Simulation summary

[r2SCAN] sodium manganese orthosilicate (Na2MnSiO4) (Pc, no. 7), lithium incorporated on the sodium sublattice (site 1 of 2), substituted fraction x = 1/8: net spin moment of the cell = 20 μB, largest spin moment on one atom = 4.188 μB
[TASK] Ba2Nb2O7 (Cmc21, no. 36), zirconium incorporated on the niobium sublattice (6-fold site), substituted fraction x = 1/8: net spin moment of the cell = 1.017 μB, largest spin moment on one atom = 0.482 μB
[r2SCAN] FeRh4Co (Pmmm, no. 47), neutral antisite cobalt on the iron sublattice, 48 atoms/cell (remark: doubtful): net spin moment of the cell = 4.579 μB
[LAK] HP-clinoenstatite magnesium metasilicate, bismuth incorporated on the silicon sublattice, substituted fraction x = 1/8: net spin moment of the cell = 1 μB, largest spin moment on one atom = 0.230 μB
[PBEsol] ordered Sc0.75Ga0.25N (C2/m, no. 12), neutral missing gallium atom, 32 atoms/cell (remark: doubtful): net spin moment of the cell = 0.330 μB, largest spin moment on one atom = 0.058 μB
[WC] Y2ScInN4 (Cmmm), neutral In vacancy, 32-atom cell (remark: doubtful: the moment doesn't fit the electron count, so bands are partly filled on this k-mesh): net spin moment of the cell = 1.742 μB, largest spin moment on one atom = 0.249 μB
[r2SCAN] In3PAs2 (Pm, no. 6), iron incorporated on the indium sublattice (site 3 of 6), doped with 16.7% iron (remark: doubtful: the moment doesn't fit the electron count, so bands are partly filled on this k-mesh): net spin moment of the cell = 4.138 μB, largest spin moment on one atom = 3.414 μB
[r2SCAN+rVV10] ScNbO4 (C2/m), Fe substituting for Sc, 1 in 6: net spin moment of the cell = 5 μB, largest spin moment on one atom = 4.016 μB